Calculated properties

Compound  System  Theory  Remark  Separation between the attacked Ge and the departing Ge [Å]  Ge–O distance (attacked atom to the molecule's O) [Å]  Internuclear distance r from the transferred H to the O of the attacking molecule [Å]  Distance between the leaving Ge and the transferred H [Å]
GeSe with an amorphous structure  reaction Ge-Ge + CH3OH → Ge-OCH3 + H-Ge of one molecule with one Ge-Ge bond, final state, representative 2.47 Å Ge–Ge bond, attacked Ge with 2 Se + 2 Ge neighbours, leaving Ge with 2 Se + 2 Ge neighbours at 91°, 102°, 151° to the bond  r²SCAN+rVV10  a learned potential made the glass; other bonds change too  3.43  1.82  2.36  1.53